compound  system  method  mean density of states in a window of roughly ±0.2 eV centred on E_F [states/eV per atom]  mean in-plane normal stress in the tension-positive convention [GPa]
Cr3Si-type V3Ge  biaxially strained by -3% in the (001) plane  LDA  1.072  -10.57